DFT results

1. magnesium zinc tin antimonide (MgZnSn2Sb4) [I-4], 4.5 GPa: GAM average volume per atom 32 Å³/atom
2. cadmium mercury zinc selenide (CdHg3ZnSe5) [Imm2], 2 GPa: DFT (PBEsol) average volume per atom 26 Å³/atom
3. Lu2PdAg intermetallic [P4/mmm], under uniaxial strain of +1% in the [110] direction: HSE06 hybrid DFT average volume per atom 22 Å³/atom
4. Sn3ZrS7Se [P3m1]: rVV10 average volume per atom 24 Å³/atom
5. Hg2Mg5S6Se [Imm2]: r2SCAN meta-GGA average volume per atom 24 Å³/atom
6. GaAl3N4 [Amm2]: PET-MAD-S 1.6+D3(BJ) (machine-learned potential) average volume per atom 11 Å³/atom
7. zirconium palladium antimonide (Zr6PdSb) [Pm-3]: rSCAN average volume per atom 21 Å³/atom
8. WMoS4 [P-6m2], -2% uniaxial strain along [11-20]: rev-vdW-DF2 average volume per atom 18 Å³/atom
9. hafnium zirconium vanadium germanide (HfZr3V4Ge4) [I4mm]: PET-OMat-S (machine-learned potential) average volume per atom 17 Å³/atom
10. GeZr2O6 [Cm]: r2SCAN meta-GGA average volume per atom 12 Å³/atom
11. titanium iron sulfide (TiFe4S4) [I4/m]: DFT (PBEsol) average volume per atom 13 Å³/atom
12. CdCu2SiSe2Te2 [C2]: HSE06 hybrid DFT average volume per atom 25 Å³/atom
13. Mg2Cd4SeSTe4 [Cm]: r2SCAN meta-GGA average volume per atom 32 Å³/atom
14. Te4Sb3AsI4 [Cm]: PET-MAD-S 1.6+D3(BJ) (machine-learned potential) average volume per atom 36 Å³/atom
15. CsK3Cu3Ag intermetallic [Pmm2]: HSEsol+SOC average volume per atom 35 Å³/atom
16. MgB2GeN4 [I-42m], at 8 GPa: r2SCAN meta-GGA average volume per atom 8 Å³/atom